Simulation summary

Pd3Ni3AgAu2In6 [R3]
functional: r²SCAN
volume: 18.0 Å^3/atom

AlVF5 [Immm]
functional: r2SCAN+D3(BJ)-ATM
remark: doubtful: it includes the strain energy of another functional's geometry
formation energy: -3.47 eV atom⁻¹